Computed values

crystal, symmetry, case, theory, remark, result
Na2Cu2Si4O11·2H2O, P-1, -, r²SCAN and HSE06, has imaginary modes, ε_inf 2.57; refractive index (RI) 1.60; optical anisotropy Δn 0.055; reflectivity below the band gap 0.054; optical polarizability 22.3 Å³ per formula unit; highest longitudinal-optic (LO) polar mode frequency 3820 cm-1
ordered CuGaTe1.5Se0.5, C2, at 300 kelvin, r²SCAN+rVV10, -, "phononic part of the thermal conductivity for heat flow along the crystallographic a axis 10 W/(m K); lattice contribution to the b-axis thermal conductivity 9.8 W/(m K); κ_L,c 9.8 W/(m K)"
ordered Hg0.5Zn0.5Se, Cm, at 300 kelvin, r²SCAN+rVV10, -, phonon thermal conductivity in the a direction inside one 100 nm grain 0.56 W/(m K); κ_L along b in a single 100 nm grain 1.0 W/(m K); intragranular κ_lat along the c axis (grain size 100 nm) 0.52 W/(m K)
Sn2CuBa, Cmcm, -, r2SCAN, -, "ħω_p,a 4.7 eV; Drude plasma frequency along b 2.6 eV; ħω_p,c 4.9 eV"